vdW-DF3-opt2 gives a (110)-oriented surface of ZnIr2Hf [Fm-3m] (4.4-Å-thick slab) a work function φ of 4.63 eV.

r2SCAN gives a thin film exposing the (001) face of Rh2Ta (around 12 angstroms thick, outermost rhodium swapped out for nickel) a work function φ of 3.82 eV.

optPBE-vdW gives the (11-20) surface of SrAgIn2 [R-3m] (4.7 Å film) a work function φ of 3.85 eV.

HSE06 gives a (11-20)-oriented surface of NiPt3 [R-3m] (8.2-Å-thick slab) a work function φ of 4.83 eV.